| Compound | System | Method | Remark | Energy above the polar orthorhombic phase (Pca2_1) [meV per formula unit] |
|---|---|---|---|---|
| Sr,W co-doped antipolar orthorhombic Pbca ZrO2 with 6.25% Sr and 6.25% W on the cation sites | zero stress, one Zr28Sr2W2O64 special quasirandom structure (SQS) | GGA-PBEsol | not checked against measurements | -10.4 |
| tetragonal P42/nmc HfO2 in which N replaces 3.12% and H replaces 3.12% of the anions | σ = 0, Hf32O60N2H2 supercell | r2SCAN+rVV10 | this method missed its lab check | 70.8 |
| tetragonal (P42/nmc) ZrO2 with S on 6.25% of the anion sites | stress-free, Zr32O60S4 cell | r2SCAN+rVV10 | this method missed its lab check; the tetragonal cell is distorted, and is tetragonal only on average | 41.7 |
| tetragonal (P42/nmc) HfO2 with Cr on 12.5% of the cation sites and compensating vacancies on 3.12% of the O sites | stress-free, one quasi-random Hf28Cr4O62 cell | GGA-PBEsol | the same calculation in r2SCAN+rVV10 missed its lab check; the tetragonal cell is distorted, and is tetragonal only on average | 0.8 |
| Hf0.5Zr0.5O2:Ho (12.5 cat%) in the monoclinic P21/c phase with compensating V_O on 3.12% of sites | zero stress, one Hf14Zr14Ho4O62 special quasirandom structure (SQS) | GGA-PBEsol | not checked against measurements | -29.2 |
| tetragonal Hf0.75Zr0.25O2:Si (P42/nmc, Si at 6.25% of cations) | zero stress, one Hf23Zr7Si2O64 special quasirandom structure (SQS) | GGA-PBEsol | the same calculation in r2SCAN+rVV10 missed its lab check; the tetragonal cell is distorted, and is tetragonal only on average | -11.9 |